We ran HISS on a Si dangling bond (backed by two Si and one O) with added OH near the interface of La-doped HfO2/SiO2 on Si(001) (0.4 Å deep in Si, interface 4, bottom Si(001)/SiO2 interface) (remark: one site in one model; the site was built around H, so may be tight; a lower structure may be missing; not checked against measurements) and found that its passivation reaction energy (negative if exothermic) exchanging atoms with O2 molecules and H2 molecules (Fermi level at mid-gap of Si) is -5.02 eV and its passivation reaction energy (negative if exothermic) from H2O, releasing 1/2 H2 (Fermi level at mid-gap of Si) is -2.26 eV.

When an O dangling bond (backed by one Si) with added OH near the interface of SiO2 on Si(001) (4.0 Å into the a-SiO2 from interface 1) is calculated with hybrid DFT (HSE06) (remark: one site in one model; the site was built around H, so may be tight; a lower structure may be missing; not checked against measurements), the passivation reaction energy (negative if exothermic) exchanging atoms with O2 molecules and H2 molecules (Fermi level at mid-gap of Si) is -0.40 eV and the passivation reaction energy (negative if exothermic) from H2O, releasing 1/2 H2 (Fermi level at mid-gap of Si) is 2.22 eV.